Simulation summary

Crystal	System	Functional	Remark	C 1s XPS peak position on a binding-energy scale zeroed at the adsorbate-free surface's vacuum level and calibrated with one measured line [eV]
SiO2(101) (α-cristobalite, single SiOH: 4.9 nm⁻²)	C atom (in C6H18HfN3OZn; bonded to 3 H and N; one of 6 alike) of the adsorbed product of the step Zn-O-H* + Hf(NMe2)4 → Zn-O-Hf(NMe2)3* + HNMe2 (earlier: ZnMe2 binds at O-H and loses Me as CH4, then H2O replaces the grafted group's Me with OH, releasing CH4), surface coverage 0.61 nm⁻²	r2SCAN ΔSCF on r2SCAN+rVV10 geometries	its lab check passed, but had no case like this; the product may have lower forms	291.55